{"formula": "amorphous In-Ga-Zn-O (In:Ga:Zn = 3:1:1)", "case": "Zn atom (bonded to 4 O; 3.73 Å from the defect) at an O vacancy with one H 3.9 Å away (charge -1; as H on metal; the missing O was bonded to 2 In and 1 Zn; the metals nearest to the vacant site are Ga at 1.1 Å, Zn at 1.8 Å, Zn at 2.0 Å, In at 3.3 Å and Zn at 3.4 Å)", "xc": "HSE06 on r2SCAN geometries", "remark": "such values missed their lab check; a learned potential made the glass; it may ionize in a larger cell; metals trap two of the electrons, and in HSE06 such forms are almost never as stable as charge +1", "quadrupole coupling C_Q of ⁶⁷Zn [MHz]": -18.2}
{"formula": "amorphous In-Ga-Zn-O (In:Ga:Zn = 1:3:6)", "case": "Zn atom (bonded to 3 O and 1 H; to 4 O without the defect; 1.72 Å from the defect) at an O vacancy holding two H (charge +2; as one H on metal and a hydroxyl; the missing O was bonded to 1 Ga and 3 Zn; nearest metals Ga at 1.6 Å, Zn at 2.1 Å, Zn at 2.1 Å, Zn at 2.6 Å and In at 3.4 Å)", "xc": "r²SCAN", "remark": "such values missed their lab check; a learned potential made the glass", "quadrupole coupling C_Q of ⁶⁷Zn [MHz]": -23.9, "field-gradient asymmetry η": 0.77}
{"formula": "amorphous In-Zn-O with In:Zn = 1:2", "case": "Zn atom (bonded to 4 O at 1.95 to 2.14 Å), sample 7, generated by quenching, no defect introduced", "xc": "r²SCAN", "remark": "such values missed their lab check; a learned potential made the glass", "quadrupole coupling C_Q of ⁶⁷Zn [MHz]": 23.8, "field-gradient asymmetry η": 0.38}
{"formula": "amorphous In-Zn-O with In:Zn = 1:5", "case": "Zn atom (neighbours O at 1.91, 1.93 and 1.98 Å; H at 1.80 Å; nearest metal Zn at 2.75 Å; 1.8 Å from the defect) at an O vacancy holding two H (charge +2; as one H on metal and a hydroxyl; the missing O was bonded to 4 Zn; nearest metals Zn at 1.7 Å, Zn at 2.0 Å, Zn at 2.2 Å, Zn at 2.6 Å and In at 3.1 Å)", "xc": "HSE06 on r2SCAN geometries", "remark": "such values missed their lab check; a learned potential made the glass; includes a lasting rearrangement of the glass", "quadrupole coupling C_Q of ⁶⁷Zn [MHz]": 22.9, "field-gradient asymmetry η": 0.19}
{"formula": "amorphous Ga-Zn-O with Ga:Zn = 1:1", "case": "Zn atom (bonded to 4 O at 1.92 to 2.13 Å), sample 5, generated by quenching, no defect introduced", "xc": "r²SCAN", "remark": "such values missed their lab check; a learned potential made the glass; the sign means little, as η is near 1", "quadrupole coupling C_Q of ⁶⁷Zn [MHz]": 13.4, "field-gradient asymmetry η": 0.99}
{"formula": "amorphous Ga-Zn-O with Ga:Zn = 1:5", "case": "Zn atom (bonded to 4 O at 1.93 to 2.03 Å) (the higher in coupling of 2 such), sample 3, generated by quenching, no defect introduced", "xc": "HSE06 on r2SCAN geometries", "remark": "such values missed their lab check; a learned potential made the glass", "quadrupole coupling C_Q of ⁶⁷Zn [MHz]": 21.5}
{"formula": "amorphous In-Ga-Zn-O (In:Ga:Zn = 1:3:2)", "case": "Zn atom (bonded to 6 O; to 5 O without the defect; 3.84 Å from the defect) at an O vacancy (charge +2; the missing O was bonded to 2 Ga and 1 Zn; nearest metals Ga at 1.9 Å, Zn at 2.1 Å, Ga at 2.6 Å, Ga at 3.2 Å and Zn at 3.3 Å)", "xc": "r²SCAN", "remark": "such values missed their lab check; a learned potential made the glass", "quadrupole coupling C_Q of ⁶⁷Zn [MHz]": 22.8, "field-gradient asymmetry η": 0.29}
{"formula": "amorphous In-Ga-Zn-O (In:Ga:Zn = 1:2:1)", "case": "Zn atom (bonded to 4 O at 1.91 to 2.12 Å), sample 5, generated by quenching, no defect introduced", "xc": "r²SCAN", "remark": "such values missed their lab check; a learned potential made the glass; the sign means little, as η is near 1", "quadrupole coupling C_Q of ⁶⁷Zn [MHz]": 20.0, "field-gradient asymmetry η": 0.93}
{"formula": "amorphous In-Ga-Zn-O (In:Ga:Zn = 2:1:1)", "case": "Zn atom (bonded to 5 O; 2.67 Å from the defect) at an O vacancy holding one H (charge -1; as H on metal; the missing O was bonded to 2 In and 1 Ga; nearest metals In at 2.0 Å, In at 2.1 Å, Ga at 2.1 Å, Zn at 2.7 Å and Zn at 3.2 Å)", "xc": "r²SCAN", "remark": "such values missed their lab check; a learned potential made the glass; it may ionize in a larger cell; metals trap two of the electrons, and in HSE06 such forms are almost never as stable as charge +1", "quadrupole coupling C_Q of ⁶⁷Zn [MHz]": -3.3, "field-gradient asymmetry η": 0.75}
{"formula": "amorphous In-Ga-Zn oxide (In:Ga:Zn = 3:2:1)", "case": "Zn atom (bonded to 4 O; 3.03 Å from the defect) at an O vacancy holding one H (charge -1; as H on metal; the missing O was bonded to 2 In, 1 Ga and 1 Zn; nearest metals Ga at 1.6 Å, In at 2.1 Å, In at 2.2 Å, Zn at 2.9 Å and Zn at 3.0 Å)", "xc": "LAK on r2SCAN geometries", "remark": "such values missed their lab check; a learned potential made the glass; it may ionize in a larger cell; metals trap two of the electrons, and in HSE06 such forms are almost never as stable as charge +1", "quadrupole coupling C_Q of ⁶⁷Zn [MHz]": 30.5}
{"formula": "amorphous In-Ga-Zn-O (In:Ga:Zn = 1:1:4)", "case": "Zn atom (bonded to 4 O at 1.93 to 2.01 Å), sample 6, generated by quenching, no defect introduced", "xc": "HSE06 on r2SCAN geometries", "remark": "such values missed their lab check; a learned potential made the glass", "quadrupole coupling C_Q of ⁶⁷Zn [MHz]": 15.5}
{"formula": "amorphous InGaZnO4 of low density (5.24 g/cm³)", "case": "Zn atom (bonded to 5 O; 3.44 Å from the defect) at an O vacancy (charge +2; the missing O was bonded to 1 In and 2 Ga; nearest metals Ga at 2.0 Å, In at 2.6 Å, Zn at 2.8 Å, Ga at 2.8 Å and Ga at 3.2 Å)", "xc": "HSE06 on r2SCAN geometries", "remark": "such values missed their lab check; a learned potential made the glass; includes a lasting rearrangement of the glass", "quadrupole coupling C_Q of ⁶⁷Zn [MHz]": -14.2}
{"formula": "amorphous Ga-Zn oxide (Ga:Zn = 2:1)", "case": "Zn atom (bonded to 3 O; to 4 O without the defect; 2.44 Å from the defect) at an O vacancy holding one H (charge +1; as H on metal; the missing O was bonded to 2 Ga and 1 Zn; nearest metals Ga at 2.1 Å, Zn at 2.4 Å, Ga at 2.5 Å, Ga at 2.6 Å and Zn at 3.2 Å)", "xc": "HSE06 on r2SCAN geometries", "remark": "such values missed their lab check; a learned potential made the glass", "quadrupole coupling C_Q of ⁶⁷Zn [MHz]": 53.9}
{"formula": "amorphous In-Ga-Zn-O (In:Ga:Zn = 2:1:3)", "case": "Zn atom (bonded to 4 O; 3.95 Å from the defect) at interstitial H (charge -1; as H on metal; nearest metals Zn at 1.7 Å, Ga at 1.8 Å, In at 2.6 Å, Ga at 3.0 Å and Zn at 3.0 Å)", "xc": "r²SCAN", "remark": "such values missed their lab check; a learned potential made the glass; usually not the lowest form at this charge", "quadrupole coupling C_Q of ⁶⁷Zn [MHz]": 28.4, "field-gradient asymmetry η": 0.42}
{"formula": "amorphous In-Ga-Zn-O (In:Ga:Zn = 5:1:6)", "case": "Zn atom (bonded to 4 O; 3.03 Å from the defect) at an O vacancy holding one H (charge -1; as H on metal; the missing O was bonded to 1 In, 1 Ga and 2 Zn; nearest metals Ga at 1.5 Å, Zn at 1.9 Å, In at 2.0 Å, Zn at 2.7 Å and Zn at 2.8 Å)", "xc": "LAK on r2SCAN geometries", "remark": "such values missed their lab check; a learned potential made the glass; it may ionize in a larger cell; metals trap two of the electrons, and in HSE06 such forms are almost never as stable as charge +1", "quadrupole coupling C_Q of ⁶⁷Zn [MHz]": -20.1}
{"formula": "amorphous In-Ga-Zn-O (In:Ga:Zn = 1:1:2)", "case": "Zn atom (bonded to 4 O; 3.31 Å from the defect) at an O vacancy (charge 0; the missing O was bonded to 1 Ga and 3 Zn; nearest metals Ga at 1.4 Å, Zn at 1.7 Å, Zn at 1.7 Å, Zn at 2.3 Å and Zn at 3.3 Å)", "xc": "r²SCAN", "remark": "such values missed their lab check; a learned potential made the glass", "quadrupole coupling C_Q of ⁶⁷Zn [MHz]": -22.4, "field-gradient asymmetry η": 0.44}